Calculated properties

Within PBEsol, the band of the bend of OH bonded to Si (mixed with the Si-O stretch of OH bonded to Si; motion of the slab's own bonds; the higher in wavenumber of 2 such; one mode per cell) at the reacting site after the step O-SiMe3* + [AlMe2(OiPr)]2 → O-Al2Me3(OiPr)2* + SiMe4 (earlier: SiMe3(NMe2) binds at O-H and loses NMe2 as HNMe2) on α-cristobalite SiO2(101) surface with 4.9 single silanol groups per nm² (slab model with a cell area of 1.6 nm²) (remark: not checked against measurements; the product may have lower forms; rough, from few k-points) is found to have an infrared intensity per cell, sum of the two in-plane polarizations of 100 km/mol.
Within r²SCAN+rVV10, the band of the antisymmetric C-H stretch of CH3 bonded to N (the higher in wavenumber of 2 such; one mode per cell) at the reacting site after the step Si-H* + Hf(NEtMe)4 → Si-Hf(NEtMe)3* + HNEtMe on H-passivated Si(100)-2×1 surface made up of H–Si–Si–H dimers (slab model with a cell area of 1.2 nm²) (remark: not checked against measurements; the product may have lower forms) is found to have an IR band intensity per simulation cell (electric field along the surface normal) of 0.2 km/mol.
Within PBEsol, the band of the Si-N stretch of NH2 bonded to Si (2 modes per cell) at the reacting site before the step N-H* + SiMe2(NMe2)2 → N-SiMe2(NMe2)* + HNMe2 on β-Si3N4(0001) with NH2 and NH coverages of 6.0 and 6.0 nm⁻² (slab model with a cell area of 1.5 nm²) (remark: not checked against measurements) is found to have an IR band intensity per simulation cell (electric field along the surface normal) of 21 km/mol.
Within rev-vdW-DF2, the band of the antisymmetric deformation of CH3 bonded to three Ru (2 modes per cell) at the reacting site after the step InMe3 → InMe2* + Me* on clean Ru(0001) surface (slab model with a cell area of 1.0 nm²) (remark: not checked against measurements; the product may have lower forms) is found to have an IR band intensity per simulation cell (electric field along the surface normal) of 0.0 km/mol.
The band of the Si-Cl stretch of Cl bonded to Si (the lower in wavenumber of 2 such; one mode per cell) at the reacting site after the step O-Si(SiCl3)Cl2* + H2O → O-Si(SiCl3)Cl(OH)* + HCl (earlier: Si2Cl6 binds at O-H and loses Cl as HCl; SiCl3 = trichlorosilyl) on amorphous InGaZnO4 slab bearing 6.9 OH per square nanometer of surface (slab model with a cell area of 1.2 nm²) was studied in PBEsol (remark: not checked against measurements; one small patch, and a learned potential made the glass; another conformer than in r2SCAN+rVV10; the product may have lower forms), where its IR band intensity per simulation cell (electric field along the surface normal) equals 22 km/mol.
Within rev-vdW-DF2, the band of the skeletal bend at CH bonded to two C and Ru (mixed with the bend of CH bonded to two C and Ru; the 2nd highest in wavenumber of 3 such; one mode per cell) at the reacting site after the step Ru(EtCp)2 → C14H17Ru* + H* (Ru(EtCp)2 dissociates at a C-H bond of an ethyl's CH3) on Ir(111) with a (2×2) O adlayer at quarter-monolayer coverage in fcc hollows (slab model with a cell area of 1.0 nm²) (remark: not checked against measurements; the product may have lower forms) is found to have an IR band intensity per simulation cell (electric field along the surface normal) of 0.0 km/mol.
Within PBEsol, the band of the rock of CH3 bonded to C (mixed with the wag of CH2 bonded to C and Zn; the 4th highest in wavenumber of 5 such; 2 modes per cell) at the reacting site after the step ZnEt2 → ZnEt* + Et* on clean Mo(110) surface (slab model with a cell area of 1.1 nm²) (remark: not checked against measurements; the product may have lower forms) is found to have an IR band intensity per simulation cell (electric field along the surface normal) of 1.5 km/mol.
The band of the symmetric B-H stretch of BH2 bonded to Si (one mode per cell) at the reacting site after the step BH3(g) → BH2* + H* (at the two atoms of one dimer (bare Si and bare Si)) on clean Si0.5Ge0.5(001)-(2×1) surface (slab model with a cell area of 2.5 nm²) was studied in r²SCAN+rVV10 (remark: not checked against measurements; the product may have lower forms), where its IR band intensity per simulation cell (electric field along the surface normal) equals 27 km/mol.